Li2GdSiN3 (C2/m) by r²SCAN => largest local moment 6.86 μ_B, magnetisation μ_0M 0.00 T, FM stabilisation energy against the most favourable competing order -1 meV per magnetic atom
monoclinic Sc₄Hf₂Ta₄SnC₈ (P2/m) by r²SCAN => largest local moment 0.10 μ_B, magnetisation μ_0M 0.04 T, unsigned degree of spin polarisation at E_F 11 %
cubic FeNiIn (F4̄3m) by r²SCAN => largest local moment 3.09 μ_B, magnetisation μ_0M 0.71 T, unsigned degree of spin polarisation at E_F 66 %, FM stabilisation energy against the most favourable competing order 188 meV per magnetic atom
orthorhombic SrFeO₄ (Pnma) by r²SCAN => largest local moment 1.27 μ_B, magnetisation μ_0M 0.00 T, FM stabilisation energy against the most favourable competing order -12.6 meV per magnetic atom
K7Sc15S18 (P31m) by r2SCAN+rVV10 (remark: the magnetic order is undecided) => largest local moment 0.12 μ_B, magnetisation μ_0M 0.00 T, unsigned degree of spin polarisation at E_F 2 %
monoclinic PdV₂F₁₂ (P2₁) by r2SCAN+U+rVV10 => largest local moment 1.40 μ_B, magnetisation μ_0M 0.00 T, FM stabilisation energy against the most favourable competing order -3 meV per magnetic atom
triclinic CdZn₃₆Mn₂PtTe₄₀ (P1) by r²SCAN => largest local moment 4.36 μ_B, magnetisation μ_0M 0.00 T, FM stabilisation energy against the most favourable competing order -3 meV per magnetic atom
Yb3Ga2Si3O12 (Ia-3d) by r²SCAN (remark: the magnetic order is undecided) => largest local moment 0.06 μ_B, magnetisation μ_0M 0.01 T, unsigned degree of spin polarisation at E_F 90 %
tetragonal MnNi₂ZnN (P4/mmm) by r²SCAN => largest local moment 3.02 μ_B, magnetisation μ_0M 0.00 T, unsigned degree of spin polarisation at E_F 0.00 %, FM stabilisation energy against the most favourable competing order -68 meV per magnetic atom
monoclinic Pr₁₂N₇F₂ (C2/m) by r²SCAN (remark: 4f moments left out) => largest local moment 0.10 μ_B, magnetisation μ_0M 0.08 T, unsigned degree of spin polarisation at E_F 7 %
orthorhombic VP₂O₇ (I2₁2₁2₁) by r2SCAN+U => largest local moment 0.72 μ_B, magnetisation μ_0M 0.00 T, FM stabilisation energy against the most favourable competing order -1 meV per magnetic atom
hexagonal Sc₃Zr₂ZnSb₃ (P6₃/mcm) by r2SCAN+rVV10 (remark: the magnetic order is undecided) => largest local moment 0.09 μ_B, magnetisation μ_0M 0.04 T, unsigned degree of spin polarisation at E_F 10 %, FM stabilisation energy against the most favourable competing order 1 meV per magnetic atom
orthorhombic Mg₄NiO₅ (Fdd2) by r2SCAN+U (remark: the magnetic order is undecided) => largest local moment 1.67 μ_B, FM stabilisation energy against the most favourable competing order -1 meV per magnetic atom
cubic Zr₃Co₄Al₈ (Fm3̄m) by r²SCAN (remark: the magnetic order is undecided) => largest local moment 0.30 μ_B, magnetisation μ_0M 0.01 T, unsigned degree of spin polarisation at E_F 14 %, FM stabilisation energy against the most favourable competing order 0.0 meV per magnetic atom
triclinic Cu₄TaW₃O₁₆ (P1) by r²SCAN (remark: the magnetic order is undecided) => largest local moment 0.88 μ_B, magnetisation μ_0M 0.04 T, unsigned degree of spin polarisation at E_F 95 %, FM stabilisation energy against the most favourable competing order -8 meV per magnetic atom
tetragonal FePd₃Pb (I4/mmm) by r²SCAN (remark: the magnetic order is undecided) => largest local moment 3.43 μ_B, magnetisation μ_0M 0.00 T, unsigned degree of spin polarisation at E_F 0.00 %, FM stabilisation energy against the most favourable competing order -4 meV per magnetic atom
tetragonal Sr₂TaMoO₆ (I4/m) by r2SCAN+U => largest local moment 1.66 μ_B, magnetisation μ_0M 0.00 T, FM stabilisation energy against the most favourable competing order -47 meV per magnetic atom
Co2Ni2Cu (I4/mmm) by r²SCAN => largest local moment 1.99 μ_B, magnetisation μ_0M 1.06 T, unsigned degree of spin polarisation at E_F 58 %, FM stabilisation energy against the most favourable competing order 6 meV per magnetic atom
FeTi6GeO16 (Pmmn) by r2SCAN+U => largest local moment 3.37 μ_B, magnetisation μ_0M 0.00 T, FM stabilisation energy against the most favourable competing order -12 meV per magnetic atom
monoclinic GdCu₁₁(PO₄)₄ (Pm) by r²SCAN (remark: the magnetic order is undecided) => largest local moment 6.84 μ_B, magnetisation μ_0M 0.26 T, FM stabilisation energy against the most favourable competing order -1 meV per magnetic atom
D03 Fe₃Co by r²SCAN => largest local moment 2.87 μ_B, magnetisation μ_0M 2.48 T, unsigned degree of spin polarisation at E_F 21 %, FM stabilisation energy against the most favourable competing order 309 meV per magnetic atom; vs measured: Fe3Co (phase not stated): saturation magnetisation 2.504 T (298 K)
monoclinic Sr₈B₇O₂N₁₁S₄ (C2) by r2SCAN+rVV10 => largest local moment 0.28 μ_B, magnetisation μ_0M 0.00 T, FM stabilisation energy against the most favourable competing order -67 meV per magnetic atom
orthorhombic SrCaFe₂O₅ (P2₁2₁2₁) by r²SCAN => largest local moment 3.74 μ_B, magnetisation μ_0M 0.00 T, FM stabilisation energy against the most favourable competing order -301 meV per magnetic atom
cubic Ag₃Ta₄O₁₂ (Im3̄) by r²SCAN (remark: the magnetic order is undecided) => largest local moment 0.18 μ_B, magnetisation μ_0M 0.05 T, unsigned degree of spin polarisation at E_F 100 %, FM stabilisation energy against the most favourable competing order 2 meV per magnetic atom
orthorhombic Y₅Si₄ (Pnma) by r²SCAN (remark: the magnetic order is undecided) => largest local moment 0.26 μ_B, magnetisation μ_0M 0.13 T, unsigned degree of spin polarisation at E_F 8 %, FM stabilisation energy against the most favourable competing order 3 meV per magnetic atom
Cu13O7 (P-1) by r2SCAN+U+rVV10 => largest local moment 0.44 μ_B, magnetisation μ_0M 0.00 T, FM stabilisation energy against the most favourable competing order -2 meV per magnetic atom
orthorhombic CuPt₃O₆ (Cmmm) by r²SCAN (remark: the magnetic order is undecided) => largest local moment 0.58 μ_B, magnetisation μ_0M 0.09 T, unsigned degree of spin polarisation at E_F 45 %, FM stabilisation energy against the most favourable competing order -1 meV per magnetic atom
Mo2CoAs3 (Pnma) by r²SCAN => largest local moment 0.98 μ_B, magnetisation μ_0M 0.00 T, unsigned degree of spin polarisation at E_F 0.00 %, FM stabilisation energy against the most favourable competing order -13 meV per magnetic atom
cubic NaCu₃Mn₄O₁₂ (Im3̄) by r²SCAN => largest local moment 2.39 μ_B, magnetisation μ_0M 0.64 T, unsigned degree of spin polarisation at E_F 100 %, FM stabilisation energy against the most favourable competing order 12 meV per magnetic atom
NaCl-type AmTe by r2SCAN+rVV10 => largest local moment 6.62 μ_B, magnetisation μ_0M 1.23 T, unsigned degree of spin polarisation at E_F 82 %, FM stabilisation energy against the most favourable competing order 45 meV per magnetic atom
monoclinic HgTa₂S₄ (P2/c) by r2SCAN+rVV10 (remark: the magnetic order is undecided) => largest local moment 0.16 μ_B, magnetisation μ_0M 0.06 T, unsigned degree of spin polarisation at E_F 43 %, FM stabilisation energy against the most favourable competing order 1 meV per magnetic atom
triclinic BaLa₁₂Sn₂MoO₂₄ (P1̄) by r²SCAN (remark: the magnetic order is undecided) => largest local moment 2.15 μ_B, magnetisation μ_0M 0.07 T, FM stabilisation energy against the most favourable competing order 0.0 meV per magnetic atom